Computed values

Crystal; Space group; Case; Functional; Remark; Result
aluminum nitride (AlN); -; Cd_Al center, N_defect = 1e20 cm^-3, charge state -1, free-carrier scattering omitted; r2SCAN + T-matrix and Boltzmann transport; "this method missed its lab check on dopants that give free carriers; the defect's scattering is probably a little low"; "in-plane (⊥ c) lattice thermal conductivity at 300 K 132 W/mK; κ_ph(300 K) along c 132 W/mK"
perovskite CaTiO₃:Zr (3 Zr_Ti per 8 f.u.); -; single stress-free SQS cell, P1, axes a_pc ≤ b_pc ≤ c_pc; r2SCAN+rVV10; "this method missed its lab check; the cell is polar, so this may be a frozen ferroelectric's response"; "soft-mode frequency along the a axis 84 cm-1; soft-mode frequency along the b axis 95 cm-1; wavenumber of the soft transverse optical phonon polarised along c 216 cm-1; a-axis soft-mode contribution normalized to the a-axis ionic dielectric constant 0.13; soft-mode fraction of the ionic dielectric constant along b 0.40; soft-mode dielectric strength normalised to the sum over all polar phonons (E ∥ c) 0.12"
α-cristobalite SiO2(101) with 4.9 single silanols per nm²; -; "Hf atom (in C9H21HfO3; bonded to 3 O, and to 2 O of the surface) of the adsorbed product of the step O-H* + Hf(OiPr)4 → O-Hf(OiPr)3* + iPrOH, coverage 0.61 per nm²"; r2SCAN ΔSCF on r2SCAN+rVV10 geometries; "its lab check passed, but had no case like this; its calibration, in a metal, may not carry over; the product may have lower forms; less sure for a transition metal in a compound"; Hf 4f7/2 core-level binding energy (CLBE, from the surface's pre-adsorption vacuum level, aligned to one measured peak) 21.93 eV
4-atom Cu cluster on TiN(111), with a full layer of O in the places of the next N, and H on one O in three; -; lowest-energy structure found, unreacted with the surface; RPBE; "the same calculation in r2SCAN+rVV10 missed its lab check; an idealized termination"; "formation energy per metal atom (reference: bulk metal) 1.46 eV; mean adsorption energy per atom relative to free atoms (positive = exothermic) 1.58 eV; energy cost of dividing into two surface-bound clusters with 2 and 2 atoms 0.80 eV"
amorphous Si₃N₄ with surface densities of 4.3 NH₂ and 4.3 NH per nm²; -; "bis(ethylcyclopentadienyl)ruthenium adsorbed on a full inhibitor layer of methanesulfonic acid (bound by MeSO3H + NH2* → CH3SO3* + NH3; 3.4 per nm²), 1.16 nm² of surface per supercell"; rev-vdW-DF2//r2SCAN+rVV10; "not checked against measurements; one patch of a glass that a learned potential made; the slab has a lower form"; energy change on adsorption of the intact molecule (negative if bound) -0.68 eV
wurtzite GaN; P63mc; interstitial W, net spin 1 μB at charge +3 and 2 μB at charge +2, in a metastable form at charge +2; r2SCAN; -; "generalized coordinate change ΔQ, charge states +3/+2 3.71 amu^½ Å; largest atomic displacement between the +3 and +2 charge states 0.21 angstrom"
gas-phase reaction CF3Cl → CF3 + Cl; -; -; a collision-limit estimate on ωB97M-V//PBE0-D3(BJ); not checked against measurements; "common logarithm of an upper bound on the high-pressure-limit rate constant in s⁻¹ at 200 °C -23.3; common logarithm of an upper bound on the high-pressure-limit rate constant in s⁻¹ at 300 °C -16.2; common logarithm of an upper bound on the high-pressure-limit rate constant in s⁻¹ at 400 °C -11.3"
rutile TiO2 with 2 Sc for Ti and 1 O vacancy in 8 formula units; -; lowest arrangement found, (101) film clamped to the lattice of SnO2, space group P1; PBEsol; not checked against measurements; "strain energy relative to the unstrained cell 50.7 meV per formula unit; average in-plane stress σ_avg (> 0 for tension) 7.4 GPa; in-plane strain imposed via the basal lattice parameter (positive = tensile) 2.64 %; in-plane misfit strain from the c lattice constant (tensile positive) 5.53 %"
a-InGaZnO₄ at a low density of 5.24 g/cm³; -; "Ga atom (neighbours O at 1.84, 1.85 and 1.95 Å; H at 1.57 Å; nearest metal Ga at 3.10 Å; 1.57 Å from the defect) at an O vacancy holding one H (charge +1; as H on metal; the missing O was bonded to 2 Ga and 1 Zn; nearest metals Ga at 1.9 Å, Zn at 2.7 Å, Ga at 3.1 Å, Zn at 3.2 Å and Ga at 3.3 Å)"; LAK on r2SCAN geometries; "such values missed their lab check; a learned potential made the glass; the sign means little, as η is near 1"; "C_Q (e²qQ/h) of ⁷¹Ga 19.4 MHz; asymmetry parameter of the nuclear quadrupole interaction 0.98"
amorphous In-Ga-Zn-O (In:Ga:Zn = 4:2:3); -; random atom, undefected; LAK ΔSCF on r2SCAN geometries; "not checked against measurements; a learned potential made the glass"; "average In 3d binding energy shift of 12 sites with respect to the In average in the defect-free film -0.02 eV; In 3d core-level binding energy shift relative to the In average in the defect-free film (minimum over 12 sites) -0.50 eV; shift in In 3d core-electron binding energy (ΔCEBE) from the In average of the film without defects, maximum of 12 sites 0.34 eV; In 3d ΔBE spread (1σ over 12 sites) 0.26 eV; average In 3d binding energy shift of the 5 In atoms coordinated by 5 O, with respect to the In average in the defect-free film 0.10 eV; average In 3d binding energy shift of the 7 In atoms coordinated by 6 O, with respect to the In average in the defect-free film -0.10 eV"
OH-terminated amorphous HfO₂ (6.7 OH nm⁻²); -; "reaction MoCl5 → MoCl4* + Cl* at a full inhibitor layer of aniline (bound by aniline + OH* → C6H6N* + H2O; 4.2 per nm²), 1.19 nm² of surface per supercell"; r2SCAN+rVV10; "not checked against measurements; an unconfirmed saddle; one patch of a glass that a learned potential made; the adsorbed precursor is ionized, so this holds only at about one per cell"; E_TS − E_IS, with the adsorbed state as initial state (IS) 1.72 eV
amorphous In-Ga-Zn-O (In:Ga:Zn = 1:3:2); -; "O atom (neighbours Ga at 1.90 Å (which has 3 O), Ga at 1.91 Å (4 O), Zn at 2.17 Å (5 O), In at 2.19 Å (5 O); 2.96 Å from the defect) at an O vacancy (charge 0; the missing O was bonded to 1 In and 2 Ga; nearest metals Ga at 1.5 Å, Ga at 1.6 Å, In at 2.7 Å, Zn at 3.3 Å and In at 3.5 Å)"; r2SCAN; "not checked against measurements; a learned potential made the glass; with the core hole its sign may differ"; "initial-state O 1s binding energy relative to the average for oxygen in the defect-free film 0.40 eV; O 1s binding energy shift in the initial-state approximation, relative to the same atom without the defect -0.26 eV"